crystal & case & functional & remark & core-level C 1s binding energy (from the vacuum level of the adsorbate-free surface, calibrated to one measured line) [eV] \\
\hline
α-cristobalite SiO2(101) with 4.9 single silanols per nm² & C atom (in C9H23HfN3; bonded to H, N and C) of the adsorbed product of the step O-Hf(NEtMe)3* + H → O-Hf(NEtMe)2(NMeCHMe)* + H2 (earlier: Hf(NEtMe)4 binds at O-H and loses NEtMe as HNEtMe), coverage 0.61 per nm² & PBEsol ΔSCF on r2SCAN+rVV10 geometries & its lab check passed, but had no case like this; the product may have lower forms; about the mean of a spin-split line & 289.89 \\